First-principles data

1. Ir$_{4}$GeAs$_{3}$ (Pm): r²SCAN net magnetic moment 0.00 μB/atom